Calculated properties

When ordered CrGeS0.5Te1.5 (No. 160) is calculated with r²SCAN (remark: without LO-TO splitting), the highest phonon wavenumber at q = 0 (without LO–TO splitting) is 205 cm-1.

When Sr2AgMg (No. 38) is calculated with r²SCAN (remark: without LO-TO splitting), the highest phonon wavenumber at q = 0 (without LO–TO splitting) is 202 cm-1.

When SrHN (I4mm) is calculated with r²SCAN+D3(BJ) (remark: without LO-TO splitting), the highest phonon wavenumber at q = 0 (without LO–TO splitting) is 3335 cm-1.

When InGa2BAs4 (No. 25) is calculated with PBEsol (remark: without LO-TO splitting), the highest phonon wavenumber at q = 0 (without LO–TO splitting) is 549 cm-1.